{"compound": "GeSi2N4", "space_group": "P21/m", "system": "-2% biaxial strain in the (001) plane", "method": "PBE0@PBE", "computed band gap [eV]": 6.0}
{"compound": "Ga2In2SSe3", "space_group": "No. 156", "method": "PBE+D3(BJ)", "ΔEf [eV atom⁻¹]": -0.5}
{"compound": "NbW", "space_group": "No. 67", "method": "PW91", "density of electronic states g(E) within roughly 0.2 eV on either side of the Fermi level [states/eV per atom]": 0.641}
{"compound": "Zr2GeSiO8", "space_group": "I-4", "method": "DFT-PBEsol", "remark": "doubtful", "direction-averaged hole mass mh (harmonic mean) [m_e]": 1.488}